First-principles data

* surface reaction CH₂* + O* ⟶ CH* + OH* on the Mo(111) slab: harmonic transition-state theory on r²SCAN+rVV10//rev-vdW-DF2 (remark: the same calculation in rev-vdW-DF2 missed its lab check on barriers) log10 of the forward rate constant in s⁻¹ (200 °C, per site at unit coverages) 6.4, log10 of the forward rate constant in s⁻¹ (300 °C, per site at unit coverages) 7.5, log10 of the forward rate constant in s⁻¹ (400 °C, per site at unit coverages) 8.3, log10 of the backward rate constant in s⁻¹ (300 °C, per site at unit coverages) 8.2
* surface reaction Ru(CH₂C(CH)CH₂)_ads → Ru_ads + CH₂C(CH)CH₂_ads on Ru(0001): harmonic transition-state theory on r²SCAN+rVV10//rev-vdW-DF2 (remark: the same calculation in rev-vdW-DF2 missed its lab check on barriers) log10 of the forward rate constant in s⁻¹ (200 °C) 5.0, log10 of the forward rate constant in s⁻¹ (300 °C) 6.4, log10 of the forward rate constant in s⁻¹ (400 °C) 7.4, log10 of the backward rate constant in s⁻¹ (300 °C, per site at unit coverages) 8.4